With LDA+U, we obtain for the I_Cl defect in AmOCl (P4/nmm) (1 in 8) (remark: doubtful) a density of states within about 0.4 eV of the Fermi level of 0.002 states/eV per atom.

Calculations on a HgAg2GeTe4(1 0 0) slab (I-42m) (9.5 Å film) with HSE06 yield a calculated band gap of 0.7 eV.

Calculations on the Sn_Hg (q = 0) defect in HgSnSe2 (R3m) (28-atom cell) with LDA yield a calculated widest gap near the Fermi level of 0.553 eV and a calculated gap between filled and empty levels of 0.553 eV.

Calculations on an IrBa2O3(0 1 0) slab (Immm) (8.0 Å film) with BEEF-vdW (remark: doubtful: it includes the strain energy of another functional's geometry) yield a surface energy of 1.0 J/m2.

Calculations on the v_S (q = 0) defect in Ag3CrS4 (I-42m) (32-atom cell, from the pure elements) with PBEsol yield a formation energy of 2.1 eV.

With r²SCAN, we obtain for a BiTlRbCs(0 1 0) slab (Imm2) (9.4 Å film) a surface energy of 0.2 J/m2.

Calculations on the v_Fe (q = 0) defect in FeRuTe4 (P2/m) (24-atom cell, from the pure elements) with PBEsol yield a formation energy of 1.6 eV.

Calculations on an atomically thin sheet of Sb2S3 (P-1) (2 layers) with HSE06+D3 yield a calculated smallest direct gap of 3.140 eV and a hole mass (harmonic mean over directions) of 1.830 m_e. Experimentally, bulk Sb2S3 (Pnma) has a smallest direct gap of 1.72 eV (single crystal, optical absorption).

Calculations on Lu2MgB6 (P6/mmm) with HSE03 yield a density of states within about 0.4 eV of the Fermi level of 0.191 states/eV per atom.

With HISS+SOC, we obtain for a Zn2CdSTe2(0 1 0) slab (Imm2) (12.8 Å film) an ionization potential of 5.8 eV.

With r²SCAN, we obtain for a L21 AlCo2Ti(1 1 0) slab (8.1 Å film) a mean distance to the nearest neighbour of 2.453 Å, a distance between the film's outermost nuclei of 6.169 Å and a shortest distance between two atoms of 2.428 Å.

Calculations on the Bi_Pd defect in L12 Cu3Pd (1 in 8) with PBEsol+DMFT yield a largest lasting moment of a d shell in the paramagnet of 0.000 μB and a largest instantaneous moment of a d shell of 0.586 μB.

With optPBE-vdW, we obtain for the Hf_Sc defect (next to 1 Ga, 3 Ni, 4 Rh and 6 Sc) in GaNiRh2Sc4 (R-3m) (1 in 16) a density of states within about 0.4 eV of the Fermi level of 0.632 states/eV per atom.

With LDA, we obtain for VZrHfS6 (P312) a density of states within about 0.2 eV of the Fermi level of 0.544 states/eV per atom, a spin polarisation near the Fermi level of 95.28 % and a largest spin moment on one atom of 0.945 μB.

With HSE06, we obtain for the v_Sn (q = 0) defect in SnSc2Mg (P4/mmm) (32-atom cell) a density of states within about 0.4 eV of the Fermi level of 0.820 states/eV per atom.

With r²SCAN, we obtain for an atomically thin sheet of PdF4 a lattice constant a of 4.661 Å, a lattice constant b of 5.393 Å and a height between the outermost atoms of 3.034 Å.